tetragonal hafnium orthosilicate (No. 141), La-on-Hf substitution, charge +1, spin 1, about C1 symmetry, nucleus: O with 1 Si at 1.65 Å and 2 Hf at 2.16 to 2.29 Å, 2.26 Å from the atom with the most spin
functional: HSE06
remark: the defect's images may have set the spin's place
net p-electron spin within the atom's projector augmented-wave sphere: 0.270 electrons

bare Cu(111) slab, C atom (bonded to 3 H and O; one of 4 alike) of intact adsorbed Si(OMe)4, coverage = 1.14/nm2
functional: PBEsol ΔSCF on r2SCAN+rVV10 geometries
remark: not checked against measurements; the hole is probably overscreened in this small cell
core-level C 1s binding-energy shift (relative to C bonded to 3 H and O in gaseous Si(OMe)4, after adding the adsorbate-free surface's work function): -0.48 eV

glassy HfF$_4$, ligand transfer F* + SOCl2 → Cl* + SOFCl, which hands Cl to a top Hf atom (originally bonded to 6 F), 1.39 nm² supercell
functional: r2SCAN+rVV10
remark: this method missed its lab check on barriers; a lower path may exist; one site of one small amorphous model; the barrier may be largely the molecule's release from another site
energy barrier from the adsorbed state: 0.74 eV
transition-state energy relative to the separated reactants: -0.21 eV
reverse barrier from the adsorbed products: 0.14 eV
largest cumulative energy rise from any state to a later one on the reaction and desorption pathway: 1.08 eV

amorphous In-Ga-Zn-O (In:Ga:Zn = 1:1:2), O atom (bonded to 2 Ga and 1 Zn; 3.44 Å from the defect) at interstitial H (charge -1; as H on metal; nearest metals Zn at 1.6 Å, Zn at 1.9 Å, Ga at 2.5 Å, Zn at 2.6 Å and Ga at 3.0 Å)
functional: LAK on r2SCAN geometries
remark: such values missed their lab check; a learned potential made the glass; usually not the lowest form at this charge
nuclear quadrupole coupling constant C_Q of ¹⁷O: 5.36 MHz

adsorbed Si$_2$H$_6$ reacting with adsorbed I to give adsorbed SiH$_3$SiH$_2$ plus adsorbed HI on the Si-terminated (110) surface of Mo$_3$Si precovered with 5.9 I per nm², supercell area of 1.35 nm²
functional: harmonic transition-state theory on RPBE//rev-vdW-DF2
remark: the barrier may be too high, as the path starts above the reactants' lowest state; the layer rearranges into a higher form than its reference, and a lower one may exist
log₁₀(k_−1/s⁻¹), reverse step, per site with θ = 1 for each reacting adsorbate, T = 300 °C: -3.7

zircon (ZrSiO$_4$), N-on-O substitution, charge +3, spin 1, about C1 symmetry, nucleus: Si with 4 O at 1.58 to 1.77 Å, 2.41 Å from the atom with the most spin
functional: DD-PBE0 on HSE06 geometries
remark: this charge is never the stable one; a lower, rearranged state exists
spin-up minus spin-down electron count in the atom's Voronoi cell: 0.019 electrons

the reaction HCOOH* → CHOH* + O* on Rh(111) precovered with 1.9 (MeCp) per nm², 1.57 nm² cell
functional: r2SCAN+rVV10//rev-vdW-DF2
remark: not checked against measurements; the slab's lower magnetic state isn't used
ΔE of reaction with adsorbates at infinite separation: 0.05 eV

4-atom Mg cluster on α-cristobalite SiO$_2$(101) at 4.9 F nm⁻², most stable cluster geometry obtained, surface reaction not included
functional: rev-vdW-DF2
remark: the same calculation in r2SCAN+rVV10 missed its lab check
energy per atom to break the cluster up completely into isolated adatoms on the surface: 0.20 eV
single-atom removal energy, referenced to an isolated adatom on the surface: 0.59 eV
E$_{form}$ per atom (vs. bulk metal): 1.03 eV
average binding energy per atom of the supported cluster, free-atom reference (positive = bound): 0.34 eV
energy to split into supported clusters of 2 and 2 atoms: 0.73 eV

loss of one Cl atom from adsorbed MoCl$_5$ to the Mo(321) surface, leaving MoCl$_4$* and Cl*, at a silicon precoverage of 5.4 atoms per nm², supercell area of 1.11 nm²
functional: RPBE//rev-vdW-DF2
transition-state energy relative to the gas-phase reactant: -2.39 eV

Ir(111)-(2×2)-O (fcc hollow, 1/4 ML), band of the symmetric C-H stretch of CH2 bonded to C and Ir (one mode per cell) at the reacting site after the step Pt(MeCp)Me3 → C9H15Pt* + H* (Pt(MeCp)Me3 dissociates at a C-H bond of the ring's methyl), 1.0 nm² surface cell
functional: PBEsol
remark: such values missed their lab check in r2SCAN+rVV10; the product may have lower forms
harmonic wavenumber: 2963 cm^-1

diffusion of V_Ta along the (11$\bar{2}$2) twin interface in TaN (WC type)
functional: PBEsol
remark: not checked against measurements; the defect probably lies lower away from the boundary
migration energy barrier in the [1$\bar{1}$00] direction: 1.88 eV
migration energy barrier in the [11$\bar{2}$$\bar{3}$] direction: 1.71 eV
migration barrier along the easiest direction, referenced to bulk: -0.16 eV
migration barrier in the easiest direction minus the bulk's, plus the segregation energy: -1.34 eV

clean (110)-oriented RuAl surface, surface Ru atom (bonded to 6 Al and 4 Ru, and to O of the adsorbate; level with the adsorbate-free surface's top heavy atom) beside intact adsorbed phenol, coverage = 1.00/nm2
functional: r2SCAN ΔSCF on r2SCAN+rVV10 geometries
remark: its lab check passed, but had no case like this
Ru 3d5/2 relative binding energy (substrate line set to zero): -0.07 eV
initial-state part of BE(Ru 3d5/2) − BE(substrate Ru 3d5/2): 0.07 eV
core-hole screening contribution to the Ru 3d5/2 BE shift relative to the substrate signal: -0.14 eV

interstitial Mg in a-SiCN:H with 21 at.% H, for q = 0, averaged over cells with only the lowest-energy site of each counted
functional: PBEsol on r2SCAN geometries
remark: not checked against measurements; the glass is a bond-switching model; the guest binds to a flaw of the glass in some cells; the glass settled further in some cells
insertion energy relative to bulk Mg: -1.05 eV
formation energy with μ_Mg set to the energy of an isolated Mg atom: -2.76 eV

interstitial H near the pseudomorphic Al$_{0.25}$Ga$_{0.75}$As/GaAs(001) interface, 5.6 Å into the Al0.25Ga0.75As from interface 1, bonded to 1 As + 1 Ga at charge +1, bonded to 1 Al at charge -1
functional: HSE06
remark: one site in one model; a metastable level; its depth differs with its charge; this method missed its lab check; includes rebonding
mass-weighted structural difference between the equilibrium geometries in charge states 0 and -1: 8.7 amu^½ Å

pristine rutile TiO$_2$(110), reacted MoO2Cl2 (split into ClMoO2 (on O and Ti) and Cl (on Ti)), coverage = 0.87/nm2
functional: r2SCAN on r2SCAN+rVV10 geometries
remark: other products may be lower
E$_{vac}$(with adsorbate) − E$_{vac}$(without adsorbate): 0.06 eV

amorphous oxide of Ga and Zn in the atomic ratio 1:5, O atom (neighbours Zn at 1.86 Å (which has 3 O), Zn at 1.99 Å (4 O), Zn at 2.05 Å (4 O), Zn at 2.08 Å (5 O); 4.0 Å from the defect) at interstitial H (charge -1; as H on metal; nearest metals Zn at 1.6 Å, Zn at 1.7 Å, Zn at 3.1 Å, Zn at 3.5 Å and Ga at 3.5 Å)
functional: LAK ΔSCF on r2SCAN geometries
remark: not checked against measurements; a learned potential made the glass; usually not the lowest form at this charge; includes a lasting rearrangement of the glass; without the cell's charged background, about 0.2 eV higher per unit of positive charge
O 1s XPS binding energy shift vs. the mean over O atoms in the defect-free film: 0.01 eV